Calculated properties

## reaction Ru(C2H4)Cp(CO)2* → RuCp(CO)2* + C2H4* on Ru(10-15)
harmonic transition-state theory on r2SCAN+rVV10//rev-vdW-DF2 results
remark: the same calculation in rev-vdW-DF2 missed its lab check on barriers; the saddle is mainly another motion than the bond's breaking
log₁₀ of the forward rate constant kf (s⁻¹) at 200 °C: 11.7
log₁₀ of the forward rate constant kf (s⁻¹) at 300 °C: 11.9
log₁₀ of the forward rate constant kf (s⁻¹) at 400 °C: 12.1
log₁₀(k_−1/s⁻¹), reverse step, per site with θ = 1 for each reacting adsorbate, T = 300 °C: 4.9

## decomposition of surface-bound C2H6 to 2 surface-bound CH3 fragments on the Mo(321) facet
harmonic transition-state theory on RPBE//rev-vdW-DF2 results
remark: the reactant is unbound in this method, so this means little
log₁₀ of the forward rate constant kf (s⁻¹) at 200 °C: -4.8
log₁₀ of the forward rate constant kf (s⁻¹) at 300 °C: -1.8
log₁₀ of the forward rate constant kf (s⁻¹) at 400 °C: 0.3

## *Ta(NH)Br + *H → *Ta(NH) + *HBr step over N-terminated ε-phase TaN(10-11)
harmonic transition-state theory on r2SCAN+rVV10//rev-vdW-DF2 results
remark: the same calculation in rev-vdW-DF2 missed its lab check on barriers; only an estimate, as no saddle converged
log10 of the forward rate constant in site⁻¹ s⁻¹ at 200 °C and unit coverages: -19.7
log10 of the forward rate constant in site⁻¹ s⁻¹ at 300 °C and unit coverages: -13.8
log10 of the forward rate constant in site⁻¹ s⁻¹ at 400 °C and unit coverages: -9.6

## dissociation step CO(a) → C(a) + O(a) on Rh(111) with a pre-existing adlayer of 4.0 C atoms per nm², 1.01 nm² cell
harmonic transition-state theory on rev-vdW-DF2 results
remark: this method missed its lab check on clean surfaces' barriers; the layer rearranges into a higher form than its reference, and a lower one may exist
log₁₀ of the forward rate constant kf (s⁻¹) at 200 °C: -22.6
log₁₀ of the forward rate constant kf (s⁻¹) at 300 °C: -16.6
log₁₀ of the forward rate constant kf (s⁻¹) at 400 °C: -12.3
log₁₀(k_−1/s⁻¹), reverse step, per site with θ = 1 for each reacting adsorbate, T = 300 °C: -0.9
log10 γ (reaction probability per gas-phase collision with the surface, no blocking by the layer, 300 °C): -16.5

## Langmuir–Hinshelwood step SiN(CH3)2(a) + H(a) → HN(CH3)2(a) + Si(a) on the Si-terminated (011) face of IrSi (cell edges ordered b < a < c)
harmonic transition-state theory on optB88-vdW//rev-vdW-DF2 results
remark: the same calculation in rev-vdW-DF2 missed its lab check on barriers
log10 of the forward rate constant in site⁻¹ s⁻¹ at 200 °C and unit coverages: 2.2
log10 of the forward rate constant in site⁻¹ s⁻¹ at 300 °C and unit coverages: 4.1
log10 of the forward rate constant in site⁻¹ s⁻¹ at 400 °C and unit coverages: 5.5
log₁₀(k_−1/s⁻¹), reverse step, per site with θ = 1 for each reacting adsorbate, T = 300 °C: 4.1

## elementary step Ir(CH2CHCH2)3* + * → Ir(CH2CHCH2)2* + CH2CHCH2* on Ir(211)
harmonic transition-state theory on RPBE//rev-vdW-DF2 results
log₁₀ of the forward rate constant kf (s⁻¹) at 200 °C: 11.5
log₁₀ of the forward rate constant kf (s⁻¹) at 300 °C: 11.8
log₁₀ of the forward rate constant kf (s⁻¹) at 400 °C: 12.0
log₁₀(k_−1/s⁻¹), reverse step, per site with θ = 1 for each reacting adsorbate, T = 300 °C: -4.5
log10 of the reactive uptake coefficient per gas-surface collision at T = 300 °C: 0.0

## CpAl(N(CH3)2)(ads) → Al(N(CH3)2)(ads) + Cp(ads) on the Al/Co-terminated (110) surface of CoAl
harmonic transition-state theory on optB88-vdW//rev-vdW-DF2 results
remark: the same calculation in rev-vdW-DF2 missed its lab check on barriers
log₁₀ of the forward rate constant kf (s⁻¹) at 200 °C: 9.8
log₁₀ of the forward rate constant kf (s⁻¹) at 300 °C: 10.5
log₁₀ of the forward rate constant kf (s⁻¹) at 400 °C: 11.0
log₁₀(k_−1/s⁻¹), reverse step, per site with θ = 1 for each reacting adsorbate, T = 300 °C: 10.3

## the reaction C2H5* → CH3CH* + H* on Si-terminated MnP-type RhSi(011) (axes b < a < c)
harmonic transition-state theory on optB88-vdW//rev-vdW-DF2 results
remark: the same calculation in rev-vdW-DF2 missed its lab check on barriers
log₁₀ of the forward rate constant kf (s⁻¹) at 200 °C: 0.4
log₁₀ of the forward rate constant kf (s⁻¹) at 300 °C: 2.5
log₁₀ of the forward rate constant kf (s⁻¹) at 400 °C: 4.0
log₁₀(k_−1/s⁻¹), reverse step, per site with θ = 1 for each reacting adsorbate, T = 300 °C: 8.8

## reaction HCl* + O* → OH* + Cl* on Ru/Si-terminated CsCl-type RuSi(110)
harmonic transition-state theory on rev-vdW-DF2 results
remark: this method missed its lab check on barriers
log10 of the forward rate constant in site⁻¹ s⁻¹ at 200 °C and unit coverages: 11.4
log10 of the forward rate constant in site⁻¹ s⁻¹ at 300 °C and unit coverages: 11.4
log10 of the forward rate constant in site⁻¹ s⁻¹ at 400 °C and unit coverages: 11.5
log₁₀(k_−1/s⁻¹), reverse step, per site with θ = 1 for each reacting adsorbate, T = 300 °C: 6.1

## AlH(CH3)2Cl* + RuCl(CO)3* → Ru(CH3)Cl(CO)3* + AlH(CH3)Cl* on RuAl(100) (Al termination)
harmonic transition-state theory on r2SCAN+rVV10//rev-vdW-DF2 results
remark: the same calculation in rev-vdW-DF2 missed its lab check on barriers
log10 of the forward rate constant in site⁻¹ s⁻¹ at 200 °C and unit coverages: -9.8
log10 of the forward rate constant in site⁻¹ s⁻¹ at 300 °C and unit coverages: -6.0
log10 of the forward rate constant in site⁻¹ s⁻¹ at 400 °C and unit coverages: -3.4
log₁₀(k_−1/s⁻¹), reverse step, per site with θ = 1 for each reacting adsorbate, T = 300 °C: 2.0

## splitting of surface-bound MoO2NBr into surface-bound MoO2N and one bromine adatom on the (001) face of beta-Mo2N terminated by molybdenum and nitrogen
harmonic transition-state theory on rev-vdW-DF2 results
remark: this method missed its lab check on barriers
log₁₀ of the forward rate constant kf (s⁻¹) at 200 °C: 12.3
log₁₀ of the forward rate constant kf (s⁻¹) at 300 °C: 12.4
log₁₀ of the forward rate constant kf (s⁻¹) at 400 °C: 12.4
log₁₀(k_−1/s⁻¹), reverse step, per site with θ = 1 for each reacting adsorbate, T = 300 °C: 8.4

## the reaction SiH2* → SiH* + H* on Co/Si-terminated CoSi(100)
harmonic transition-state theory on rev-vdW-DF2 results
remark: this method missed its lab check on barriers
log₁₀ of the forward rate constant kf (s⁻¹) at 200 °C: 11.4
log₁₀ of the forward rate constant kf (s⁻¹) at 300 °C: 11.8
log₁₀ of the forward rate constant kf (s⁻¹) at 400 °C: 12.0
log₁₀(k_−1/s⁻¹), reverse step, per site with θ = 1 for each reacting adsorbate, T = 300 °C: 13.0

## AlH2(CH2CHCH2)* dissociation to AlH(CH2CHCH2)* + H* on the NiAl(110) surface exposing both Al and Ni
harmonic transition-state theory on rev-vdW-DF2 results
remark: this method missed its lab check on barriers
log₁₀ of the forward rate constant kf (s⁻¹) at 200 °C: 13.0
log₁₀ of the forward rate constant kf (s⁻¹) at 300 °C: 13.1
log₁₀ of the forward rate constant kf (s⁻¹) at 400 °C: 13.1
log₁₀(k_−1/s⁻¹), reverse step, per site with θ = 1 for each reacting adsorbate, T = 300 °C: 11.0
log10 of the reactive uptake coefficient per gas-surface collision at T = 300 °C: 0.0

## reaction cyclo[C(CCH2)CCHCHCH]* → cyclo[C(C)CCHCHCH]* + CH2* on Ni/Si-terminated NiSi(111)
harmonic transition-state theory on rev-vdW-DF2 results
remark: this method missed its lab check on barriers; the barrier may be too low, as DFT didn't follow the whole path
log₁₀ of the forward rate constant kf (s⁻¹) at 200 °C: -2.3
log₁₀ of the forward rate constant kf (s⁻¹) at 300 °C: 0.5
log₁₀ of the forward rate constant kf (s⁻¹) at 400 °C: 2.5

## reaction CHNH2* → NH2* + CH* on Mo/Si-terminated tetragonal MoSi2(110)
harmonic transition-state theory on RPBE//rev-vdW-DF2 results
log₁₀ of the forward rate constant kf (s⁻¹) at 200 °C: 8.6
log₁₀ of the forward rate constant kf (s⁻¹) at 300 °C: 9.5
log₁₀ of the forward rate constant kf (s⁻¹) at 400 °C: 10.1
log₁₀(k_−1/s⁻¹), reverse step, per site with θ = 1 for each reacting adsorbate, T = 300 °C: -2.3

## MoO2Cl2* + Si* → MoO2Cl* + SiCl* on Si-terminated Mo3Si(110)
harmonic transition-state theory on RPBE//rev-vdW-DF2 results
remark: the barrier may be too low, as DFT didn't follow the whole path
log10 of the forward rate constant in site⁻¹ s⁻¹ at 200 °C and unit coverages: 5.3
log10 of the forward rate constant in site⁻¹ s⁻¹ at 300 °C and unit coverages: 6.6
log10 of the forward rate constant in site⁻¹ s⁻¹ at 400 °C and unit coverages: 7.5
log₁₀(k_−1/s⁻¹), reverse step, per site with θ = 1 for each reacting adsorbate, T = 300 °C: -0.3

## Sc(C2H4)Cl2(ads) → ScCl2(ads) + C2H4(ads) on mixed-terminated (Al/Sc) Al3Sc(111)
harmonic transition-state theory on r2SCAN+rVV10//rev-vdW-DF2 results
remark: the same calculation in rev-vdW-DF2 missed its lab check on barriers
log₁₀ of the forward rate constant kf (s⁻¹) at 200 °C: 8.9
log₁₀ of the forward rate constant kf (s⁻¹) at 300 °C: 9.9
log₁₀ of the forward rate constant kf (s⁻¹) at 400 °C: 10.6
log₁₀(k_−1/s⁻¹), reverse step, per site with θ = 1 for each reacting adsorbate, T = 300 °C: 8.6

## reaction Ti(CH3)2Cp2* + H* → Ti(CH3)Cp2* + CH4* on Si-terminated C54-TiSi2(111)
harmonic transition-state theory on RPBE//rev-vdW-DF2 results
log10 of the forward rate constant in site⁻¹ s⁻¹ at 200 °C and unit coverages: 2.3
log10 of the forward rate constant in site⁻¹ s⁻¹ at 300 °C and unit coverages: 4.1
log10 of the forward rate constant in site⁻¹ s⁻¹ at 400 °C and unit coverages: 5.4
log₁₀(k_−1/s⁻¹), reverse step, per site with θ = 1 for each reacting adsorbate, T = 300 °C: -6.4

## the reaction SiH3F* → SiH2F* + H* on Ni-terminated δ-Ni2Si(100) (axes b < a < c)
harmonic transition-state theory on optB88-vdW//rev-vdW-DF2 results
remark: the same calculation in rev-vdW-DF2 missed its lab check on barriers; it probably has a faster way to split
log₁₀ of the forward rate constant kf (s⁻¹) at 200 °C: 11.2
log₁₀ of the forward rate constant kf (s⁻¹) at 300 °C: 11.6
log₁₀ of the forward rate constant kf (s⁻¹) at 400 °C: 11.8
log₁₀(k_−1/s⁻¹), reverse step, per site with θ = 1 for each reacting adsorbate, T = 300 °C: 9.7
log10 of the reactive uptake coefficient per gas-surface collision at T = 300 °C: 0.0

## CH3F(a) → CH3(a) + F(a) on the Al-terminated (001) face of θ-CuAl2
harmonic transition-state theory on RPBE//rev-vdW-DF2 results
remark: a structure isn't fully relaxed
log₁₀ of the forward rate constant kf (s⁻¹) at 200 °C: 9.3
log₁₀ of the forward rate constant kf (s⁻¹) at 300 °C: 9.9
log₁₀ of the forward rate constant kf (s⁻¹) at 400 °C: 10.3
log₁₀(k_−1/s⁻¹), reverse step, per site with θ = 1 for each reacting adsorbate, T = 300 °C: -11.7
log10 of the reactive uptake coefficient per gas-surface collision at T = 300 °C: -5.6